BeZn2O3 (Cmc21, #36) by r²SCAN+rVV10 -> conduction-band effective mass 0.33 m_0
Ni2ErB (Pnma, #62) by r²SCAN -> shear modulus of elasticity 56 GPa, tensile modulus 150 GPa